First-principles data

At the r2SCAN level, CaScGaS4 in Imma shows a minimum gallium–sulfur bond distance d_min of 2.28 Å, a minimum scandium–sulfur bond distance d_min of 2.57 Å and a minimum calcium–sulfur bond distance d_min of 2.73 Å.
According to r2SCAN, Ba₂ScV₃O₁₁ in P2₁/c has a minimum vanadium–oxygen bond distance d_min of 1.65 Å, a minimum scandium–oxygen bond distance d_min of 1.97 Å and a minimum barium–oxygen bond distance d_min of 2.68 Å.
At the r2SCAN level, FeSi2 in Fm-3m shows a minimum iron–silicon bond distance d_min of 2.33 Å.
According to r2SCAN+rVV10, NaIn₂I₃ in Immm has a minimum sodium–iodine bond distance d_min of 3.19 Å and a minimum indium–iodine bond distance d_min of 3.39 Å.